Computed values

When 1T-GeS2 is calculated with r2SCAN+rVV10, the compression modulus is 42 GPa. Measurements on GeS2 (amorphous) find a bulk modulus of 13.5 GPa.
We ran r2SCAN+rVV10 on NbBr3 (Pmmn, no. 59) and found that its atomic volume is 28.9 Å3/atom.
We ran r2SCAN meta-GGA on BiInO3 (Pna2_1, no. 33) and found that its compression modulus is 105 GPa.
We ran r2SCAN meta-GGA on the (110) surface of Rh2HfIn (I4/mmm) and found that its work function φ is 3.95 eV.
When the (100) surface of Zn7PtTa16O48 (C2/m, no. 12) is calculated with r2SCAN meta-GGA, the surface energy γ is 1.18 J m-2.
We ran r2SCAN meta-GGA on KNbN2 (P4_12_12, no. 92) and found that its heat of formation is -1.00 eV per atom.
When Sr3B2N4 (Fd-3m, no. 227) is calculated with r2SCAN meta-GGA, the magnetization M is 0.00 μ_B/atom.
When NaLiCa2Lu2Si2O8F4 (I41/acd) is calculated with r2SCAN meta-GGA, the heat of formation is -3.49 eV per atom.
When the (100) surface of Sr12Ge3SiO8 (P4_2/nmc, no. 137) is calculated with r2SCAN meta-GGA, the surface energy γ is 0.96 J m-2.
We ran r2SCAN+U on MgNi2O4 (Pmma, no. 51) and found that its calculated direct gap E_g^dir is 1.39 eV.
When Cs2C14Te3 (P1, no. 1) is calculated with r2SCAN meta-GGA, the magnetization M is 0.00 μ_B/atom.
We ran r2SCAN meta-GGA on GaRhSiO5 (Pnnm, no. 58) and found that its heat of formation is -2.01 eV per atom.